Computed values

DFT-r2SCAN predicts that Cs2HfBrCl4I in I4mm, #107 has an atomic volume of 35.4 Å³ per atom.